Simulation summary

Formula	Case	Functional	Remark	Result
water-solvated [Cu(HO2)2(H2O)3] complex	square pyramidal, doublet, ligand bound by 2 O, protonated at O ×2; ligand, in any protonation state: peroxide	B3LYP-D4/C-PCM with no outer waters	-	highest harmonic wavenumber 3841 cm-1
aqueous conversion of [Cu(HO2)2(H2O)3] (square pyramidal, doublet, ligand bound by 2 O, protonated at O ×2) to [Cu(HO2)2(H2O)4] (octahedral, doublet, ligand bound by 2 O, protonated at O ×2)	balanced by liquid water; ligand, in any protonation state: peroxide	r²SCAN-D4/SMD//B3LYP-D4 with no outer waters	not checked against measurements	standard Gibbs energy change at 25 °C 13.1 kJ/mol
La on Ta's site in amorphous Ta50Si20N30	mean over sites	RPBE on r²SCAN geometries	not checked against measurements; a learned potential made the glass; only 2 sites gave a value; sites were chosen for an easy hop of the host's atom	binding energy to a neighbouring Ta vacancy (positive if they attract) 1.28 eV
amorphous HfO2 bearing 6.7 OH groups per square nanometer	N atom (in C6H18HfN3; bonded to 2 C and Hf, and to Hf of the surface) of the adsorbed product of the step O-H* + Hf(NMe2)4 → O-Hf(NMe2)3* + HNMe2, coverage 0.84 × 10¹⁴ cm⁻²	r²SCAN ΔSCF on r²SCAN+rVV10 geometries	not checked against measurements; one small patch, and a learned potential made the glass; the product may have lower forms	core-level N 1s binding-energy shift (relative to N bonded to 2 C and Hf in gaseous Hf(NMe2)4) -0.60 eV; initial-state part of the N 1s shift (relative to N bonded to 2 C and Hf in gaseous Hf(NMe2)4) 0.34 eV; final-state (screening) part of the N 1s shift (relative to N bonded to 2 C and Hf in gaseous Hf(NMe2)4) -0.94 eV